Calculations on P at an interstitial site (P_{i}) in W (space group Im-3m) (most stable site, P next to 6 W) with r2SCAN yield a minimum P-W distance of 2.14 Å and a distance from P to the nearest ideal W lattice site of 1.59 Å.